First-principles data

| Crystal | Symmetry | Case | Method | Remark | Energy of formation [eV] |
|---|---|---|---|---|---|
| ordered Cd0.5Zn0.5GeO3 | R3 | neutral Ge vacancy (site 2 of 2), relative to the pure elements, supercell of 40 atoms | WC | doubtful: it includes the strain energy of another functional's geometry | 10.24 |
| ScIn3O6 | R3 | neutral Sc interstitial, 30-atom cell, from the pure elements | RPBE | doubtful: it includes the strain energy of another functional's geometry | 0.93 |
| In3P2As | Pmm2 | neutral As interstitial, 24-atom cell, from the pure elements | PBEsol | doubtful | 2.72 |
| fcc platinum | - | neutral N interstitial, relative to the pure elements, supercell of 27 atoms | PET-OMat-S (machine-learned potential) | - | 1.92 |
| ScGa2AlO6 | R3 | neutral Al-on-Sc antisite, 40-atom cell, from the pure elements | WC | doubtful: it includes the strain energy of another functional's geometry | 1.38 |
| LiIn | Pm-3m | neutral In vacancy, supercell of 32 atoms, under indium-rich conditions | PBEsol | doubtful: it includes the strain energy of another functional's geometry | 0.99 |
| TaSiAs | P4/nmm | neutral B interstitial, +1% biaxial (001) strain, 24-atom supercell, elemental reference states | PBEsol | - | 2.59 |
| B1 tantalum(IV) carbide | - | neutral O interstitial, supercell of 32 atoms, under tantalum-rich conditions | LDA | doubtful: it includes the strain energy of another functional's geometry | 1.33 |